Computed values

According to DFT (PBEsol), Pt2ZnGa2 (P-3m1) has an elastic constant C33 of 262.3 GPa, an elastic constant C44 of 47.97 GPa, a Poisson's ratio (Hill average) of 0.358, a longitudinal speed of sound in a polycrystal of 4.245 km/s, a transverse speed of sound in a polycrystal of 1.996 km/s and an elastic Debye temperature of 265.5 K.